Computed values

| Compound | System | Functional | Result |
|---|---|---|---|
| gaseous WOI2 | name: diiodooxotungsten | ωB97X-D3(BJ) | charge on the W atom from Hirshfeld population analysis (HPA) 0.47 e; charge on the O atom from Hirshfeld population analysis (HPA) -0.28 e; Hirshfeld (stockholder) charge of each I atom -0.10 e; Hirshfeld spin on W 1.83; Hirshfeld spin on O -0.05; unpaired spin population on each iodine from Hirshfeld analysis 0.11 |
| gaseous WF5(OEt)⁻ | doublet, anion of: ethoxopentafluorotungsten | ωB97X-D3(BJ) | charge on the W atom from Hirshfeld population analysis (HPA) 0.68 e; lowest Hirshfeld partial charge on any F atom -0.30 e; highest Hirshfeld charge on any F atom -0.26 e; Hirshfeld charge of the OEt ligand -0.21 e; Hirshfeld spin on W 0.79; lowest Hirshfeld spin population on a single F atom 0.00 |
| gaseous WCl3 | name: tungsten trichloride | ωB97X-D3(BJ) | charge on the W atom from Hirshfeld population analysis (HPA) 0.42 e; Hirshfeld (stockholder) charge of each Cl atom -0.14 e; Hirshfeld spin on W 2.65; unpaired spin population on each chlorine from Hirshfeld analysis 0.12 |
| gaseous W(O)H⁻ | triplet, anion of: hydridooxotungsten | ωB97X-D3(BJ) | charge on the W atom from Hirshfeld population analysis (HPA) -0.33 e; charge on the O atom from Hirshfeld population analysis (HPA) -0.45 e; charge on the H atom from Hirshfeld population analysis (HPA) -0.22 e; Hirshfeld spin on W 1.99; Hirshfeld spin on O -0.02; Hirshfeld spin on H 0.03 |